DFT results

low-density a-InGaZnO4 (ρ = 5.53 g/cm³), O atom (bonded to 1 In, 1 Ga and 1 Zn at 1.84 to 2.06 Å), quenched structure 1, no defects | r2SCAN (remark: such values missed their lab check; a learned potential made the glass; the sign means little, as η is near 1) | nuclear quadrupole coupling constant C_Q of ¹⁷O: -5.04 MHz | EFG asymmetry parameter η: 0.92